Computed values

Within r2SCAN+rVV10//rev-vdW-DF2, Al(C2H5)3I adsorbed on Al/Sc-terminated Al3Sc(111) (remark: the same calculation in rev-vdW-DF2 missed its lab check) is found to have a reaction energy to form it from solid aluminum and gaseous CH4, HI and H2 of 1.87 eV. a Ga vacancy near the interface of pseudomorphic Al0.5Ga0.5N on GaN(0001) (6.0 Å into the Al0.5Ga0.5N from interface 2, the N face, (000-1), of GaN against Al0.5Ga0.5N, at a site bonded to 4 N) was studied in HSE06 (remark: one site in one model; the defect moves or rebonds away from this site; this method missed its lab check), where its (+3/0) charge transition level above the VBM of GaN equals 0.49 eV, its depth of the (+3/0) level below the GaN conduction band minimum equals 2.72 eV, its (+3/0) charge transition level above the VBM of Al0.5Ga0.5N equals 0.96 eV and its depth of the (+3/0) level below the Al0.5Ga0.5N conduction band minimum equals 3.19 eV. Within r2SCAN+rVV10//rev-vdW-DF2, the formation of acac* and Si(CH3)3* from Si(CH3)3(OC(CH3)(CHC(CH3)(O)))* on the (0001) surface of ruthenium (acac: acetylacetonate) (remark: the same calculation in rev-vdW-DF2 missed its lab check) is found to have an activation barrier relative to the adsorbed reactant of 0.94 eV and a transition-state energy relative to the gas-phase reactant of -2.11 eV. Within ωB97M-V without VV10//ωB97X-D3(BJ), gaseous LuH3 (name: lutetium trihydride) (remark: not checked against measurements) is found to have an isotropic static electronic polarizability of 6.79 Å³. the transition state of the gas-phase ligand exchange MoH2Cp2 + Al(CH3)2Cl → MoHCp2Cl + AlH(CH3)2 (reaction path with spin multiplicity 1) was studied in ωB97X-D3(BJ), where its magnitude of ν_imag equals 397 cm-1 and its total Hirshfeld charge of the reactant 1 fragment equals 0.41 e. Within LAK on r2SCAN geometries, a Ga atom (with a share of the trapped electrons; neighbours O at 1.82, 1.92 and 1.96 Å; nearest metal Zn at 2.43 Å; 1.38 Å from the defect) at an O vacancy (charge 0; the missing O was bonded to 2 Ga and 1 Zn; nearest metals Ga at 1.4 Å, Zn at 1.8 Å, Ga at 2.1 Å, Ga at 3.3 Å and Zn at 3.3 Å) in amorphous Ga-Zn oxide (Ga:Zn = 1:1) (remark: such values missed their lab check; a learned potential made the glass) is found to have a NQCC C_Q for Ga-71 of -23.7 MHz and an electric field gradient asymmetry parameter of 0.50. Within r2SCAN+rVV10//rev-vdW-DF2, the reaction CH3OH* → CH3O* + H* on Si-terminated tetragonal MoSi2(112) (remark: not checked against measurements) is found to have a reaction energy with each species adsorbed separately of -1.41 eV. Within RPBE on rescaled r2SCAN geometries, interstitial Cl in TiSi2 (space group Fddd) (Cl takes a site of Si and pushes that atom out, under 1 bar of Cl2, if no compound forms) (remark: not checked against measurements) is found to have a log₁₀ c_eq (dissolved Cl atoms per host atom, T = 100 °C) of -56.9, a log₁₀ c_eq (dissolved Cl atoms per host atom, T = 400 °C) of -33.6 and a log₁₀ c_eq (dissolved Cl atoms per host atom, T = 800 °C) of -22.7. Within PBEsol, Mg-doped monoclinic Hf0.5Zr0.5O2 (P21/c) with Mg on 6.25% of cation sites and charge-compensating vacancies on 3.12% of O sites (epitaxially strained to the (001) plane of the polar phase at -2% biaxial strain, in its own lowest-energy orientation, single Hf15Zr15Mg2O62 SQS) (remark: not checked against measurements) is found to have an ε_r^S (static, mean) of 17.7, a static permittivity normal to the film at fixed strain, with its long axis along the film's normal and its twofold axis in the film's plane of 15.8, a mean high-frequency relative permittivity of 4.99, a lowest principal static dielectric constant at constant strain of 15.6, an intermediate principal static dielectric constant (strain-clamped) of 18.6 and a highest principal component of the static clamped-strain permittivity of 18.9. Within PBEsol + Boltzmann transport with a constant relaxation time, NbOsTe4 (space group Pmn2_1) (r2SCAN-relaxed structure, a < b < c) (remark: the same calculation in r2SCAN missed its lab check on Hall coefficients for a constant mean free path; without dispersion, so weakly bound layers or chains may lie too far apart; so anisotropic that a polycrystal's value can lie far from the mean) is found to have an ordinary R_H (B ∥ a, B → 0, 295 K) of 26.9 ×10⁻¹⁰ m³/C, an ordinary R_H at 295 K (H ∥ b, low-field limit, negative if electron-like) of 18.9 ×10⁻¹⁰ m³/C, an ordinary part of the weak-field Hall coefficient at 295 K for H//c (R_H < 0 if electron-like) of 18.4 ×10⁻¹⁰ m³/C and a 295 K ordinary Hall coeff. (low field, avg. over directions, − for electrons, + for holes) of 21.4 ×10⁻¹⁰ m³/C. Within LC-ωPBE-D3(BJ)/SMD//B3LYP-D4 with no outer waters, the aqueous conversion of [As(OH)2(H2O)]⁺ (trigonal pyramidal, singlet) to [As(OH)2(H2O)2]⁺ (seesaw, singlet) (reaction balanced with liquid water) (remark: not checked against measurements) is found to have a standard free energy change ΔG° at 25 °C of 9.2 kJ/mol. Within optB86b-vdW, a 5-layer stack of MoS2 in AbA BcB CbC BcB CaC stacking (stacking written from the bottom layer up, anion sites capitalized) (remark: not checked against measurements) is found to have a VBM energy with the top-side vacuum level set to zero of -5.574 eV and a conduction band minimum relative to the top vacuum level of -4.599 eV. GaAs (F-43m) with C on 6.25% of the As sites (1.4×10²¹ cm⁻³) (periodic array of neutral dopants, at the undoped r2SCAN lattice, no spin-orbit coupling) was studied in TASK on r2SCAN geometries (remark: the same calculation in HSE06 missed its lab check), where its calculated hole-induced band gap change in the pristine host (jellium model, equal carrier density) equals 0.013 eV, its optical bandgap increase of the undoped host with as many holes in a homogeneous neutralizing background equals 0.648 eV, its optical effective mass of the undoped host with the same number of holes in a jellium background equals 0.429 m_0 and its unscreened ħω_p (undoped host, same hole concentration in jellium) equals 2.10 eV. The reaction AlCH3(g) + H* → AlH(CH3)* (insertion in a surface bond) at a surface Si atom on H-covered (0001) surface of 4H-SiC (periodic surface cell, 0.98 nm²) was studied in r2SCAN+rVV10, where its formed Al-Si bond length in the final state (FS) equals 2.52 Å and its formed Al-H bond length in the final state (FS) equals 1.59 Å. HfO2:(La,Ta) in the polar Pca2₁ phase, on 6.25% and 6.25% of cation sites respectively (fully relaxed Hf28La2Ta2O64 supercell, one special quasi-random structure) was studied in r2SCAN+rVV10, where its Bader charge of La (average) equals 2.15 e, its Bader charge of Hf (average) equals 2.73 e, its Bader charge of Ta (average) equals 3.03 e and its Bader charge of O (average) equals -1.36 e. Within PBEsol, ZrO2:(Sc,Nb) in the polar Pca2₁ phase, on 3.12% and 3.12% of cation sites respectively (zero external stress, one Zr30ScNbO64 SQS supercell, one domain, index 1 for the long axis and 3 for the polar axis, pointing along P relative to fluorite) (remark: not checked against measurements) is found to have a d33 of -2.4 pm/V, a d31 of -2.8 pm/V, a d32 of -3.1 pm/V, a d15 of -3.4 pm/V, a d24 of 9.8 pm/V and an effective thin-film piezoelectric constant d33,f, clamped in plane, along c of -4.30 pm/V. A free-standing 0.86 nm diameter [100] nanowire of Pt (space group Fm-3m) (15 atoms per repeat) was studied in RPBE on rescaled PBEsol geometries (remark: this method missed its lab check on elements' work functions), where its work function Φ equals 5.16 eV. Within ωB97M-V//ωB97X-D3(BJ), the gas-phase dissociation GaH2(NHMe)⁻ → GaH2⁻ + NHMe (remark: not checked against measurements; the ion is at best metastable) is found to have a dissociation energy at 0 K of 2.32 eV. the reaction Al(CH2CHCH2)Cl* → AlCl* + CH2CHCH2* on Al/Ni-terminated NiAl(110) was studied in rev-vdW-DF2 (remark: this method puts whole depositions too far uphill), where its reaction energy with each species adsorbed separately equals 0.23 eV. Within ωB97M-V//ωB97X-D3(BJ), the gas-phase dissociation EtNH2 → CH2NH2 + CH3 (parent molecule: ethylamine) (remark: not checked against measurements) is found to have a 0 K bond dissociation energy of 3.47 eV. CH2NH_ads → CHNH_ads + H_ads on aluminum-terminated Al3Ti(110) was studied in harmonic transition-state theory on RPBE//rev-vdW-DF2, where its log10 of the forward rate coefficient in s⁻¹ at 200 °C equals 6.6, its log10 of the forward rate coefficient in s⁻¹ at 300 °C equals 7.7, its log10 of the forward rate coefficient in s⁻¹ at 400 °C equals 8.5, its log10 of the reverse rate constant in s⁻¹ at 300 °C, per site at unit coverages equals 10.5 and its log10 γ at 300 °C, γ = reaction probability per gas-surface collision equals -3.5. the gas-phase reaction AlF3 + H2S → AlF2(SH) + HF was studied in CCSD(T)//PBE0-D3(BJ) (remark: not checked against measurements), where its ΔH(298 K) of reaction equals 67.6 kJ/mol. wurtzite GaN with 33.3% La on the cation sublattice (Ga32La16N48 SQS (one configuration), (0001) film strained biaxially by +1%, homogeneous +P to -P or reverse switching through the layered hexagonal structure) was studied in r2SCAN+rVV10 (remark: this method missed its lab check; real films switch at far lower fields), where its homogeneous-switching coercive field from the path's steepest slope, forward equals 35.3 MV/cm and its intrinsic switching field from the maximum slope of the energy path, backward equals 29.6 MV/cm. Within harmonic transition-state theory on rev-vdW-DF2, the reaction HCl* → Cl* + H* on Si-terminated ZrSi2(021) (axes c < a < b) (remark: this method missed its lab check on barriers; the saddle is mainly another motion than the bond's breaking) is found to have a log10 of the reverse rate constant in s⁻¹ at 300 °C, per site at unit coverages of -3.5 and a log10 γ at 300 °C, γ = reaction probability per gas-surface collision of -0.2.